[GGA-PBEsol] tetragonal W3MoCu2Co10 (space group P4/mmm): DOS within ~0.4 eV of EF = 1.012 states/eV per atom, spin polarisation in the vicinity of the Fermi level = -11.11 %, highest spin magnetic moment among all atomic sites = 0.657 Bohr magnetons
[r²SCAN] tetragonal Pd2AgCu3 (space group I4/mmm): DOS within ~0.4 eV of EF = 0.266 states/eV per atom, Hill shear modulus = 42.63 GPa, isotropic Young's modulus in the Voigt–Reuss–Hill (VRH) scheme = 117.3 GPa, elastic stiffness constant C11 = 258.3 GPa, elastic stiffness constant C12 = 64.65 GPa, elastic stiffness constant C13 = 147.4 GPa
[HSE12s] monoclinic Sr3Ca3Sn10 (space group C2): DOS within ~0.4 eV of EF = 0.345 states/eV per atom
[r²SCAN] Ti3TaMn4 (space group Pmmm): DOS within ~0.4 eV of EF = 1.095 states/eV per atom
[v2-sregTM] monoclinic OsGaO4 (space group P21/c), (100) in-plane biaxial strain of +1%, no out-of-plane cell relaxation: DOS within ~0.4 eV of EF = 0.553 states/eV per atom
[GGA-PBEsol] trigonal Pt3AgCu4In4 (space group P3m1): DOS within ~0.4 eV of EF = 0.326 states/eV per atom
[rVV10] orthorhombic SnGe11 (space group C222), (010) in-plane biaxial strain of -1.5%, no out-of-plane cell relaxation: DOS within ~0.4 eV of EF = 0.047 states/eV per atom
[GGA-PBEsol] orthorhombic NiVO4 (space group Imma), (001) in-plane biaxial strain of +2.4%, no out-of-plane cell relaxation: DOS within ~0.4 eV of EF = 0.535 states/eV per atom, spin polarisation in the vicinity of the Fermi level = 10.75 %, highest spin magnetic moment among all atomic sites = 0.203 Bohr magnetons